Simulation summary

substrate-free HfO$_2$ film with a thickness of 8 cation layers, cut parallel to the (110) plane of the polar Pca21 crystal, polar axis c, with 3 NH3 taken up on each face per 36 Å² cell | one-shot HSE06 on r²SCAN+rVV10 orbitals and geometries (remark: not checked against measurements; some molecules are loosely bound and turn easily; sensitive to the arrangement of H; the k-mesh can miss a band edge) | average ionization potential of the two surfaces: 5.95 eV | χ (mean of both faces): 0.75 eV | computed band gap E$_g$ (counting any surface states): 5.20 eV
substrate-free Hf$_{0.5}$Zr$_{0.5}$O$_2$ film 5 cation layers thick, cut parallel to the (101) plane of the tetragonal P42/nmc crystal, indexed on a 3.6 × 3.6 × 5.2 Å cell, Hf and Zr in alternate planes, with 1 × (3 O replaced by 2 N) on each face per 45 Å² cell | r²SCAN+rVV10 (remark: not checked against measurements; it may have no barrier to the lower form; only metastable; the k-mesh can miss a band edge) | ionization energy of the surface with the higher vacuum level: 6.33 eV | ionisation energy on the lower-vacuum-level side: 5.98 eV | electron affinity of the surface with the higher vacuum level: 2.92 eV | electron affinity (EA) on the lower-vacuum-level side: 2.57 eV | computed band gap E$_g$ (counting any surface states): 3.41 eV
substrate-free ZrO$_2$ film with a thickness of 8 cation layers, cut parallel to the (011) plane of the polar Pca21 crystal, polar axis c, at -3% biaxial strain, with 1 × (OH⁻ added on the positive face and H⁺ added on the negative face) per 36 Å² cell | r²SCAN+rVV10 (remark: not checked against measurements; it may have no barrier to the lower form; sensitive to the arrangement of H; only metastable; the k-mesh can miss a band edge) | IE (positive polar face): 6.74 eV | ionization potential (IP) of the negative polar face: 5.71 eV | electron affinity of the positive polar surface: 3.16 eV | electron affinity (negative polarization face): 2.13 eV | computed band gap E$_g$ (counting any surface states): 3.58 eV